Compound	Space group	Theory	Result
ABW-type CsAlSiO$_4$	-	r²SCAN	m$_h$* (∥ b) 2.9 m_e; effective mass of holes in the c direction 3.2 m_e; m$_h$* along a 3.9 m_e
monoclinic BaCe(PO$_4$)$_2$	C2	r²SCAN	hole effective mass along a direction 8° from [10−1] 3.1 m_e; m$_h$* (∥ b) 3.4 m_e; hole effective mass along a direction 13° from [101] 7.8 m_e
orthorhombic Na$_2$AgAs	Cmcm	r²SCAN	effective mass of holes in the c direction 0.35 m_e; m$_h$* along a 0.80 m_e; m$_h$* (∥ b) 1.4 m_e
orthorhombic Cs$_3$AtO$_4$	Imm2	r2SCAN+rVV10	m$_h$* (∥ b) 0.49 m_e; m$_h$* along a 34 m_e